DFT results

Within r²SCAN+rVV10, P-3m1 La2O3(0001)/Fddd RuGa2(001) is found to have a work of separation per unit area of 1.24 J/m², a shortest distance across the interface of 2.12 Å and a potential step due to the interface dipole of -1.43 eV.
Within r²SCAN, LuSi on SiGe(001) is found to have an interface energy of 0.872 J/m².
Within r²SCAN, the ZrO2/NiSb interface (remark: a learned potential made the glass) is found to have a Φm of the separated electrode of 4.53 eV and an unrelaxed work of adhesion of 0.197 J/m².
P21/c XeF4(10-2)/Pm-3m BaSnO3(110) was studied in r²SCAN+rVV10, where its work of separation per unit area equals 2.13 J/m², its shortest distance across the interface equals 2.00 Å and its potential step due to the interface dipole equals 1.79 eV.
I4/mmm In(101)/Pm-3m NiAl(110) was studied in r²SCAN+rVV10, where its work of separation per unit area equals 1.76 J/m², its shortest distance across the interface equals 2.63 Å and its V_CPD equals -0.847 eV.
Within r²SCAN+rVV10, Pm-3m AuZn(100) on I4/mmm Ba4As2O(001) (remark: this method failed a lab check: work of separation) is found to have a work of separation per unit area of 1.40 J/m².
Fm-3m BaS(100)/Fd-3m Si(111) was studied in r²SCAN+rVV10, where its shortest distance across the interface equals 2.28 Å.
Within r²SCAN+rVV10, the CaMoO4(112) (scheelite structure)/Rh(111) interface is found to have an interfacial distance of 1.54 Å.